Calculated properties

We ran r2SCAN-D4/SMD//B3LYP-D4 on the aqueous cleavage of the Ge-O bond of Ge(OH)3-OGe(OH)3 (a cluster model of GeO2) by HF2⁻ (6 further explicit waters, etchant at 1 mol/L, associative path) (remark: this method missed its lab check; the change with temperature is unreliable) and found that its lg(k/s⁻¹) per bond from Eyring theory at 80 °C and c(etchant) = 1 mol/L is 9.7.

When the aqueous cleavage of the Si-O bond of Si(CH2CH2CF3)(OH)2-OSiH3 (a cluster model of a low-k film or a silane's monolayer) by H3PO4 (3 further explicit waters, etchant at 1 mol/L, associative path) is calculated with r2SCAN-D4/SMD//B3LYP-D4 (remark: this method missed its lab check; the change with temperature is unreliable; a lower path may exist), the lg(k/s⁻¹) per bond from Eyring theory at 80 °C and c(etchant) = 1 mol/L is 0.3 and the lg(k/s⁻¹) per bond from Eyring theory at 160 °C and c(etchant) = 1 mol/L is 0.6.

We ran LC-ωPBE-D3(BJ)/SMD//B3LYP-D4 on aqueous-phase B–O bond scission by OH⁻ in the borosilicate glass model cluster [BF₃-OSiH₃]⁻ (extra explicit H2O: 3, etchant: 1 mol/L, pathway: direct, no adduct) (remark: this method missed its lab check; the change with temperature is unreliable; continuum solvation is poor at so high a charge) and found that its lg(k/s⁻¹) per bond from Eyring theory at 80 °C and c(etchant) = 1 mol/L is -19.6.

When aqueous Si-O bond rupture in the SiF₃-OSi(NH₂)₃ cluster model of Si oxynitride with H₃PO₄ as the etching species (3 extra explicit H2O, [etchant] = 1 M, associative pathway) is calculated with ωB97M-V/C-PCM//B3LYP-D4 (remark: this method missed its lab check; the change with temperature is unreliable), the lg(k/s⁻¹) per bond from Eyring theory at 80 °C and c(etchant) = 1 mol/L is 8.9 and the lg(k/s⁻¹) per bond from Eyring theory at 160 °C and c(etchant) = 1 mol/L is 7.8.